Calculated properties

[RPBE on rescaled r2SCAN geometries (VASP)] Al in #225, osmium on an aluminum site at a coherent twin boundary (CTB) on (111), bulk site taken as the zero of energy (remark: not checked against measurements; the reference site may not be converged): relative energy of the site with local hexagonal stacking at a distance of 0.0 Å from the middle of the fault = 0.004 eV, relative energy of the site with local cubic stacking at a distance of 2.3 Å from the middle of the fault = 0.229 eV, relative energy of the site with local cubic stacking at a distance of 4.6 Å from the middle of the fault = -0.016 eV
[HSE06 on r2SCAN geometries (VASP)] GaAs in #216, As-site C at the (111) ISF, net charge -1, measured from its energy in the bulk on whichever side of the polar fault is lower in energy (remark: not checked against measurements; uncertain by about 0.005 eV from the potential step across the fault): site energy at 0.4 Å from the fault center toward the anion face (hexagonal stacking) = 0.052 eV, site energy at 2.9 Å from the fault center toward the cation face (hexagonal stacking) = 0.043 eV, E_site (cubic stacking, 3.7 Å from the fault midplane toward the anion face) = 0.012 eV
[PBEsol on rescaled r2SCAN geometries (VASP)] SiC in #186, substitutional Sn on the Si site at the (4,4) quadruple Shockley stacking fault on the (0001) plane, 4H, Zhdanov symbol read toward the Si-face, q = 0, referenced to its hexagonal site in bulk (remark: not checked against measurements): site energy at 0.9 Å from the fault center toward the anion face (hexagonal stacking) = -0.003 eV, E_seg (cubic stacking, 1.6 Å from the fault midplane toward the cation face) = 0.046 eV
[PBEsol on rescaled r2SCAN geometries (VASP)] Ge in #227, Ge-site Bi at the (111) ISF, 0 charge state, dopant plus its carrier as at high doping levels, with respect to its bulk site (remark: not checked against measurements): relative energy of the site with local hexagonal stacking at a distance of 0.4 Å from the middle of the fault = -0.077 eV, relative energy of the site with local hexagonal stacking at a distance of 2.9 Å from the middle of the fault = -0.053 eV
[PBEsol on rescaled r2SCAN geometries (VASP)] Si in Fd-3m, As on Si's site at the intrinsic stacking fault on (111), charge 0, with its carrier, as in a heavily doped crystal, relative to its site in the bulk (remark: not checked against measurements; may be wrong, to judge by measurements): relative energy of the site with local hexagonal stacking at a distance of 0.4 Å from the middle of the fault = -0.039 eV, relative energy of the site with local hexagonal stacking at a distance of 2.8 Å from the middle of the fault = 0.003 eV